First-principles data

Ca3HfSi2O9 [No. 14] / r²SCAN / density 4.26 g/cm³ / energy above competing phases -9 meV/atom / cohesive energy 6.58 eV/atom
CdSc2Te4 [Fd-3m] / r²SCAN+rVV10 / density 5.35 g/cm³ / energy above competing phases 9 meV/atom / cohesive energy 3.99 eV/atom
Ta8Pt2C7 [No. 164] / r²SCAN / density 15.43 g/cm³ / energy above competing phases 57 meV/atom / cohesive energy 8.20 eV/atom / states at Fermi level 0.39 per eV per atom
Ag15CuP16N32 [No. 82] / r²SCANh / density 6.26 g/cm³ / energy above competing phases 103 meV/atom
AuNb7S16 [P2/c] / r²SCAN+rVV10 / density 4.79 g/cm³ / cohesive energy 5.20 eV/atom / states at Fermi level 0.243 per eV per atom
TiV2Au2C2 [No. 166] / r²SCAN / density 10.65 g/cm³ / energy above competing phases 33 meV/atom / cohesive energy 5.71 eV/atom / states at Fermi level 0.40 per eV per atom
Sr2Al3O6 [No. 217] / r²SCAN / density 2.88 g/cm³ / energy above competing phases 28 meV/atom / cohesive energy 6.03 eV/atom
Ba7Sr9(O2)16 [No. 1] / r²SCAN / density 5.03 g/cm³ / cohesive energy 4.60 eV/atom